First-principles data

- a-Ga-Zn-O (cation ratio Ga:Zn = 1:2), O atom (bonded to 4 Zn; 2.78 Å from the defect) at an O vacancy holding one H (charge -1; as H on metal; the missing O was bonded to 1 Ga and 3 Zn; nearest metals Zn at 1.5 Å, Zn at 1.6 Å, Zn at 1.8 Å, Zn at 2.0 Å and Zn at 3.3 Å): r2SCAN (remark: such values missed their lab check; a learned potential made the glass; metals trap two of the electrons, and in HSE06 such forms are almost never as stable as charge +1) NQCC C_Q for ¹⁷O 3.12 MHz, asymmetry ηQ of the quadrupole coupling tensor 0.80
- transition state of the gas-phase reaction SiCl(CH3)3 + Si(OH)3(Si(OH)3) → Si(CH3)3(Si(OH)3) + SiCl(OH)3, singlet path; second reactant: a molecular model of an oxygen vacancy, which is an Si-Si bond; surface modeled: silica: ωB97X-D3(BJ) (remark: another of the model's groups binds in the highest saddle, which may lie too low) magnitude of ν_imag 89 1/cm, length of the additional Si–Si bond between the two reactants 2.76 Å, Mayer BO of the additional intermolecular Si-Si bond between the reactants 0.37, chlorine–hydrogen interatomic distance for the additional bond joining the reactants 2.10 Å, Mayer bond order (MBO) of the additional Cl–H bond linking the reactants 0.14, overall charge on the first reactant's atoms by Hirshfeld (stockholder) partitioning -0.10 e
- gas-phase ion-pair formation e⁻ + TaO(OMe)3 → TaO(OMe)2⁺ + OCH3⁻ + e⁻: ωB97M-V//ωB97X-D3(BJ) (remark: not checked against measurements) thermochemical threshold at 0 K 10.75 eV
- hydrogenated amorphous silicon carbide (SiC:H) with 42% H (modelled as Si40C44H60), reaction Si-H + HCl → Si-Cl + H2 of one molecule with one Si-H bond, at one 1.49 Å bond picked for a low transition state, with the attacked Si bonded to 1 H and 3 C, and the leaving H to 1 Si: r²SCAN on r²SCAN+rVV10 geometries (remark: not checked against measurements; the glass is a bond-switching model) encounter complex energy relative to the infinitely separated molecule and glass 0.10 eV
- loss of one Nb atom from Nb(NH2) to give NH2 in the gas phase: CCSD(T)//ωB97X-D3(BJ) (remark: not checked against measurements) bond cleavage energy at 0 K 3.91 eV
- α-quartz O2Si (P3_221), complex formed by Cu in an interstitial position and N substituting for O, charge +2, spin 1, about C1 symmetry, nucleus: O with 2 Si at 1.68 Å and 1 Cu at 1.91 Å, 3.75 Å from the atom with the most spin: PBEsol on HSE06 geometries ¹⁷O Fermi contact term -5.46 MHz, ¹⁷O anisotropic hfi parameter (A∥ − a)/2 -3.78 MHz, e²qQ/h for ¹⁷O 5.01 MHz, N↑ − N↓ in the atom's Voronoi cell 0.040 electrons
- GaN(10-10) with each surface Ga terminated by one F and each surface N by one H, etch step *NH + HF(g) → F (on 1 Ga) + *NH-H (HF splitting its H-F bond), 0.99 nm² supercell: transition-state theory on rev-vdW-DF2//r²SCAN+rVV10 (remark: not checked against measurements) log10 of the elementary-step rate per free surface site in s⁻¹ from the gas at p = 1 Torr and T = 25 °C -17.2, log10 of the elementary-step rate per free surface site in s⁻¹ from the gas at p = 1 Torr and T = 250 °C -8.8, log10 of the elementary-step rate per free surface site in s⁻¹ from the gas at p = 1 Torr and T = 600 °C -4.3, log10 of the rate constant in s⁻¹ for passage from the adsorbed state through the TS at 25 °C -15.0, log10 of the rate constant in s⁻¹ for passage from the adsorbed state through the TS at 250 °C -3.3, log10 of the rate constant in s⁻¹ for passage from the adsorbed state through the TS at 600 °C 2.9
- gas-phase dissociation AlCl3(PMe3)⁺ → AlCl2(PMe3) + Cl⁺: ωB97M-V//ωB97X-D3(BJ) (remark: not checked against measurements) E_diss at 0 K 9.27 eV